At the r2SCANh level, CuTcO4 (P3121, no. 152) shows a ΔEf of -1.22 eV/atom.
At the r2SCAN meta-GGA level, Ca2Y6SbSe7 (Fm-3m, no. 225) shows a ΔEf of -2.00 eV/atom.
At the r2SCAN meta-GGA level, Ca3Ni8ScO16 (Pm, no. 6) shows a ΔEf of -1.81 eV/atom.
According to r2SCAN+rVV10, Cs4Pd (P4/mcc, no. 124) has a ΔEf of 0.08 eV/atom.
According to r2SCAN meta-GGA, B82-Zr2Al (P63/mmc) has a ΔEf of -0.39 eV/atom.
At the GGA-PBEsol level, YZnSn (P63/mmc, no. 194) shows a ΔEf of -0.65 eV/atom.
According to r2SCAN meta-GGA, Co3ZnTlSb12 (R-3, no. 148) has a ΔEf of -0.03 eV/atom.
According to r2SCAN meta-GGA, NaTi2SbO6 (R3, no. 146) has a ΔEf of -2.63 eV/atom.
At the HSE06 hybrid DFT level, ordered CdSe0.25S0.75 (Pm-3m, no. 221) shows a ΔEf of -0.62 eV/atom.
At the r2SCAN meta-GGA level, Lu5Ir3 (P63/mcm, no. 193) shows a ΔEf of -0.89 eV/atom.
At the r2SCAN+rVV10 level, B3ON2F (Pnma, no. 62) shows a ΔEf of -1.98 eV/atom.
According to r2SCAN meta-GGA, ordered Mg0.25Zn0.75O (R3m, no. 160) has a ΔEf of -1.93 eV/atom.